DFT results

Crystal  Symmetry  Theory  E_f [eV/atom]
LiCu₂As₂ (lithium copper arsenide)  C2/m, no. 12  DFT (r2SCAN)  -0.25
Ni₂OF₂  P3̄m1, no. 164  r2SCAN+rVV10  -1.78